First-principles data

Mg3V2O8 [R-3m] by r²SCAN → lattice thermal conductivity along a at 300 K by the Boltzmann equation in r2SCAN 8.70 W/(m K), lattice thermal conductivity along b at 300 K by the Boltzmann equation in r2SCAN 8.70 W/(m K), lattice thermal conductivity along c at 300 K by the Boltzmann equation in r2SCAN 10.27 W/(m K), free path beyond which half of the heat is carried at 300 K by the Boltzmann equation in r2SCAN 32.1 nm, mean lattice thermal conductivity with one isotope of each element at 300 K by the Boltzmann equation in r2SCAN 9.30 W/(m K), share of the heat-carrying phonons' scattering that is by four-phonon collisions at 300 K by the Boltzmann equation in r2SCAN 4.9 %
SnHfSrS4 [Pnma] by r2SCAN+rVV10 → formation energy -1.6 eV per atom
RbCs2H3 [P-3m1] by r²SCAN → formation energy -0.2 eV per atom
rubidium lead fluoride [R3c] by r2SCAN+rVV10 → formation energy -2.7 eV per atom
AlBe4Ir [F-43m] by HSE → calculated least direct gap 1.42 eV, calculated band gap with spin-orbit coupling 1.05 eV
ZnCu6Ge2 [P-62m], (10-11) surface plane by r²SCAN → surface energy 0.8 J/m²
KMg2ScS4 [P-3m1], gap: G0W0 by G₀W₀@r2SCAN → calculated least direct gap by G0W0, before the exciton 4.50 eV
2H-CuAlO2 [P63/mmc], temperature: 300 by Boltzmann equation in r2SCAN → mean lattice thermal conductivity at 300 K by the Boltzmann equation in r2SCAN 63.07 W/(m K), lattice thermal conductivity in r2SCAN at 300 K in the worst direction 55.5 W/(m K), ratio of the best direction's lattice thermal conductivity to the worst's at 300 K by the Boltzmann equation in r2SCAN 1.41, mean width of the phonons, as a share of their frequency, at 300 K by the Boltzmann equation in r2SCAN 1.62 %, share of the lattice thermal conductivity that is tunnelling between modes at 300 K by the Boltzmann equation in r2SCAN 0.35 %; vs observed: CuAlO2 (delafossite, R-3m): thermal conductivity = 3.5 W/(m K) (298 K, bulk material)